ZnPdF₆(0001) grown on WSe₂(0001) was studied in r2SCAN+rVV10, where its work of separation (WoS) equals 0.48 J/m^2, its shortest interfacial contact distance equals 2.92 angstrom and its interface dipole (ID) equals 2.99 eV.